Calculated properties

- cobalt aluminum indium germanide Co4AlIn2Ge (#47), +3% biaxial strain in the (001) plane: CHGNet 0.3.0 (machine-learned potential) softest optical mode frequency at q = 0 (negative if unstable) -112.3 cm⁻¹
- In4AlPAs4 (#44), at 4.5 GPa: DFT (r2SCAN) (remark: without LO-TO splitting) maximum zone-center phonon frequency (no LO-TO splitting) 373 cm⁻¹
- Ag2ZnSiSe2S2 (#7): PET-OMat-S+D3(BJ) (machine-learned potential) bulk modulus B 62 GPa
- intermetallic YHfGa6 (#123): PET-OMat-S (machine-learned potential) volume 18.6 A^3/atom
- Al2TeSe (R3m): MACE-MPA-0+D3(BJ) (machine-learned potential) elastic modulus C44 11.94 GPa, polycrystalline Poisson's ratio ν (Hill average) 0.268
- intermetallic ErAuCu4 (#216), +1.2% biaxial strain in the (001) plane: hybrid DFT (HSE06) total magnetic moment per atom 0.57 μ_B/atom
- RbNa2TeF (#123): SevenNet-0 (machine-learned potential) volume 26.4 A^3/atom
- Ba4CaBi2O2 (P4/mmm): hybrid DFT (HSE06) volume 32.5 A^3/atom